Calculations on the reaction Ti(N(CH3)2)3(Cp)* → Ti(CH3NCH2)(N(CH3)2)2(Cp)* + H* on Si-terminated C54-TiSi2(111) precovered with 4.4 I per nm² (slab area 1.82 × 10⁻¹⁴ cm² per cell) with harmonic transition-state theory on RPBE//rev-vdW-DF2 (remark: may be too fast, as any rise to the separated fragments isn't counted; the reactant is unbound in this method, so this means little) yield a 200 °C forward rate constant, log10(k/s⁻¹) of -1.5, a 300 °C forward rate constant, log10(k/s⁻¹) of 0.7 and a 400 °C forward rate constant, log10(k/s⁻¹) of 2.3.
With HSE06 ΔSCF on r2SCAN+rVV10 geometries, we obtain for an N atom (in C2H10N3Si; bonded to 2 H and N) of the adsorbed product of the step N-SiH(NMe2)2* + N2H4 → N-SiH(NMe2)(NHNH2)* + HNMe2 (earlier: SiH(NMe2)3 binds at N-H and loses NMe2 as HNMe2) on β-Si3N4 (0001) with surface densities of 6.0 nm⁻² for NH2 and 6.0 nm⁻² for NH (surface concentration Γ = 0.67 nm⁻²) (remark: its lab check passed, but had no case like this; the product may have lower forms) a N 1s binding energy (referenced to the vacuum level of the adsorbate-free surface, calibrated to one measured line) of 403.82 eV and a N 1s core-level shift with respect to the substrate line of 3.38 eV.
Calculations on the Si-vacancy pair (Si_Hf–V_O) in HfZrO4 (Pc) (polar orthorhombic phase, Hf and Zr in alternate (001) planes, charge -1, spin 1/2, on the O site with 2 Hf and 1 Zr at a mean 2.11 Å, about C1 symmetry, nucleus: O with 2 Zr at 2.07 to 2.12 Å and 1 Hf at 2.13 Å, 2.77 Å from the atom with the most spin) with DD-PBE0 on HSE06 geometries (remark: the sign means little, as η is near 1) yield an electric quadrupole interaction constant eQV_zz/h of O-17 of -1.30 MHz.
Calculations on one impact of a neutral 15 eV Ar atom on initially bare Si(100), with buckled dimers (p(2×2)), after adding 13.5 F per nm² (incident along the normal, aimed at a point 0.1 Å from the highest Si atom, on a line that passes 1.30 Å from F 0.8 Å above the top and 1.50 Å from F 0.6 Å above the top, slab at 0 K, at the moment of the greatest force on the projectile) with r2SCAN molecular dynamics (remark: the total energy wasn't well conserved; one trajectory, not a mean) yield a projectile kinetic energy Ek of 2.96 eV.
Calculations on a surface Ge atom (bonded to 3 Ge, and to N of the adsorbate; 0.6 Å below the adsorbate-free surface's top heavy atom; one of 2 alike) beside intact adsorbed HfCp(NMe2)3 on bare Ge(100), with buckled dimers (p(2×2)) (coverage 0.78 per nm²) with r2SCAN+rVV10 (remark: partly dissociated, with a bond stretched by over 18%) yield a length of the shortest germanium–germanium bond of 2.46 angstrom, a maximum bond distance r_max(Ge–Ge) of 2.49 angstrom and a germanium–nitrogen bond distance to the adsorbate of 2.04 angstrom.
Calculations on the 102 O atoms in non-crystalline In–Ga–Zn oxide with [In]:[Ga]:[Zn] = 2:3:1 (pristine structure from quench run 5) with DFT-r2SCAN (remark: not checked against measurements; a learned potential made the glass) yield an initial-state O 1s core-electron binding energy (CEBE) relative to the mean of all O atoms, averaged across the 6 with bonds to 3 In and 1 Ga of 0.06 eV, an initial-state O 1s core-electron binding energy (CEBE) relative to the mean of all O atoms, averaged across the 3 with bonds to 3 In and 1 Zn of -0.14 eV, an average initial-state O 1s binding energy shift of the 3 atoms coordinated by 4 In, relative to the average over all O atoms of 0.06 eV, an initial-state O 1s core-electron binding energy (CEBE) relative to the mean of all O atoms, averaged across the 19 with bonds to 1 In and 2 Ga of -0.05 eV, an avg. O 1s ΔBE vs. overall mean (initial state, 8 sites bonded to 1 In + 2 Ga + 1 Zn) of 0.11 eV and an avg. O 1s ΔBE vs. overall mean (initial state, 7 sites bonded to 1 In + 1 Ga + 1 Zn) of -0.45 eV.
Calculations on fluorine substituting for oxygen in amorphous InGaZnO4 generated with a cooling rate of 3 K/ps (O site with Ga–O = 1.85 Å and Zn–O = 2.03, 2.07, 2.09 Å before defect formation) with DFT-r2SCAN (remark: a learned potential made the glass; not checked against measurements; one site in one model) yield a Fermi level, counted upwards from the conduction band minimum, at which the ion takes two electrons and parts into a neutral O vacancy and a distant ion (charge +1) of 1.09 eV.
Calculations on an Ir atom occupying a Hf lattice site (Ir_Hf) in HfO2 (P42/nmc) with DFT-r2SCAN (remark: the spin is unsure) yield a no. of unpaired electrons for defect charge +7 of 2, a no. of unpaired electrons for defect charge +6 of 3, a no. of unpaired electrons for defect charge +5 of 0.0, a no. of unpaired electrons for defect charge +2 of 3, a no. of unpaired electrons for defect charge +1 of 2 and a no. of unpaired electrons for defect charge 0 of 1.
Calculations on oxygen vacancy with incorporated fluorine near the interface between amorphous ZrO2 and the amorphous SiO2 beneath it (within non-crystalline ZrO2, 1.2 Å from interface no. 1) with DFT-r2SCAN (remark: one site in one model; includes a wider rearrangement of the stack; its depth differs with its charge; not checked against measurements) yield an energy gain on capture of a free F atom (positive if bound) without change of the charge state +1 of 7.39 eV and a binding energy of F relative to a free F atom (positive if bound), Fermi level at the CBM of amorphous ZrO2 of 6.43 eV.
With DFT-r2SCAN, we obtain for vacancy-assisted Ta migration in Ni2Al3 (P-3m1) (on the Al sublattice, in a pair with one Al vacancy) a Bader atomic charge of tantalum in the transition-state configuration of 0.97 e, a magnetic moment of Ta at the transition state of 0 μ_B, a relaxation volume ΔV_rel at the transition state of -2.5 Å^3, a minimum Ta-Ni distance at the transition state of 2.37 angstrom and a minimum Ta-Al distance at the transition state of 2.71 angstrom.
With PBE0-D3(BJ)/SMD//B3LYP-D4, we obtain for HF attack on a ScF2(H2O)-OSc(OH)2(H2O) cluster representing Sc2O3 with Sc–O bond rupture in aqueous medium (3 additional explicit H₂O, etchant at 1 mol L⁻¹, path starting with binding of the new group at the metal center) (remark: this method missed its lab check; includes the metal's uptake of water; the metal may hold too few waters; forms with a further bridge, which can be much lower, were left out) a complexation free energy at 25 °C (reactant complex minus separated reactants) of -78.8 kJ mol⁻¹, a Gibbs free energy of the first transition state (Sc-F bond formation) relative to the separated reactants at 25 °C of -55.2 kJ mol⁻¹, a ΔG(isolated reactants → transition state 2) for cleavage of the Sc–O bond at 25 °C of -68.7 kJ mol⁻¹ and a G_rel of the product complex (25 °C, reference: infinitely separated reactants) of -86.5 kJ mol⁻¹.
Calculations on Li on Ga's site next to Mn on Ga's site in wurtzite GaN (P63mc) (charge -2, Cs symmetry, local vibrational mode: the highest of 8, mostly of atoms other than the defect's Li) with HSE06 at r2SCAN's lattice (remark: may lie within the host's longitudinal optical band) yield a harmonic frequency ω of 756 cm-1.